DFT results

Q: What does TM give for Si2GeC (P-4m2) (remark: doubtful: the cell and its end members may not have kept one structure)?
A: The mixing enthalpy with respect to F-43m SiC and F-43m SiGe is 411.6 meV per atom.